DFT results

Calculations on the Sc-Ag-Ga compound Sc₂AgGa₃ (space group Pmm2, no. 25) (under 4 GPa) with DFT-PBEsol (remark: without LO-TO splitting) yield a top zone-centre optical mode of 266 cm-1.

Calculations on LaIrH₆ (lanthanum iridium hydride) (space group R3̄m, no. 166) with DFT (r2SCAN) (remark: without LO-TO splitting) yield a top zone-centre optical mode of 2157 cm-1.

With PET-OMAD-S (machine-learned potential), we obtain for HgO (mercury oxide) (space group R3m, no. 160) (remark: without LO-TO splitting) a top zone-centre optical mode of 290 cm-1.

Calculations on B₅N₄As (space group Imm2, no. 44) with DFT-PBEsol (remark: without LO-TO splitting) yield a top zone-centre optical mode of 1087 cm-1.